DFT results

Cd substituting for Zn in a sheet of ZnMoO4 (1 in 6) was studied in DFT-PBEsol (remark: doubtful), where its IP equals 7.48 eV. The (11-20) surface of CsHgBiF6 (P312) (9.4 Å film) was studied in DFT-HSE06, where its IP equals 7.30 eV. Within DFT-PBEsol, Al₂NP (010) (Cm) (8.7 Å slab) is found to have an IP of 5.37 eV. CsF₆LiZr (112̄0) (P312) (8.2 Å slab) was studied in BEEF-vdW, where its IP equals 7.33 eV. InO₃Sc (112̄0) (R3m) (5.1 Å slab) was studied in DFT-PBEsol, where its IP equals 5.99 eV. Al₂InNP₂ (100) (Imm2) (7.5 Å slab) was studied in DFT-r2SCAN, where its IP equals 5.79 eV. The (11-20) surface of ScPo (P63/mmc) (8.0 Å film) was studied in DFT-HSE06 (remark: doubtful: this k-mesh is coarse for a metal), where its IP equals 3.61 eV. Within DFT-PBEsol, Pb₃S₅Zn₂ (010) (C2/m) (4.1 Å slab) is found to have an IP of 5.39 eV. Within DFT-r2SCAN, the (100) surface of Al2BAs3 (I-4m2) (7.5 Å film) is found to have an IP of 5.05 eV. Within DFT-r2SCAN, monazite-type strontium selenate (001) (3.5 Å slab) is found to have an IP of 7.47 eV. Within DFT-PBEsol, cesium metavanadate (010) (Pbcm) (18.2 Å slab) is found to have an IP of 5.98 eV. zinc metasilicate ilmenite (112̄0) (7.1 Å slab) was studied in DFT-HSE06, where its IP equals 8.08 eV. Ba₂Bi₂O₂Te₃ (010) (C2/m) (4.3 Å slab) was studied in optPBE-vdW, where its IP equals 4.90 eV. An isolated sheet of SSeW (Pnma) (1-layer slab) was studied in r2SCAN+D3(BJ), where its IP equals 5.57 eV. Cs₂F₆IrK (110) (Fm3̄m) (6.4 Å slab) was studied in optPBE-vdW, where its IP equals 3.69 eV. AgS₂Y (112̄0) (P3m1) (8.0 Å slab) was studied in r2SCAN+D3(BJ)-ATM, where its IP equals 5.43 eV. Within DFT-r2SCAN, CaS₅Sr₄ (100) (I4/mmm) (6.3 Å slab) is found to have an IP of 3.90 eV. Within DFT-r2SCAN, the (11-20) surface of InSbO3 (R3m) (5.9 Å film) (remark: doubtful: the cells may differ in a second way, such as a distortion that only some of them made, so their differences needn't come from the stated change) is found to have an IP of 6.82 eV. An isolated sheet of BiSbTe₃ (R3m) (N = 2 layers) was studied in r2SCAN+D4 (remark: doubtful), where its IP equals 5.11 eV. The (100) surface of GaAl4As3Sb2 (I-4m2) (8.3 Å film) was studied in DFT-r2SCAN, where its IP equals 5.15 eV. The (10-11) surface of α-quartz GeO2 (P3121) (3.4 Å film) was studied in AM05, where its IP equals 6.37 eV. An isolated sheet of GaInTe₂ (P3m1) (1-layer slab) was studied in rev-vdW-DF2 (remark: doubtful), where its IP equals 5.46 eV. Within HISS, an isolated sheet of BO₃Sb is found to have an IP of 7.19 eV. Within HISS, the (11-20) surface of PbSnPo2 (R-3m) (9.2 Å film) is found to have an IP of 4.76 eV. Within DFT-r2SCAN, AsBi₃Se₃ (010) (P2₁/m) (4.2 Å slab) is found to have an IP of 5.33 eV. Within DFT-r2SCAN, scandium(III) sulfide (001) (Fddd) (16.4 Å slab) is found to have an IP of 5.76 eV. Within DFT-HSE06, the (100) surface of Ag2CuSnSe4 (I-4) (11.7 Å film) is found to have an IP of 5.47 eV. S₂SeTe₂Zn₅ (100) (I4̄m2) (6.1 Å slab) was studied in DFT-HSE06, where its IP equals 5.55 eV. Within DFT-r2SCAN, the (100) surface of In2AlAs3 (C2) (6.3 Å film) is found to have an IP of 5.29 eV. Within DFT-HSE06, K₂Na₂O₄Th (001) (C2/m) (21.3 Å slab) is found to have an IP of 3.42 eV. Within DFT (LDA), a sheet of Ga2TeS (remark: doubtful) is found to have an IP of 5.05 eV. Within DFT-HSE06, F₆FeFr₃ (110) (Fm3̄m) (13.5 Å slab) is found to have an IP of 6.96 eV.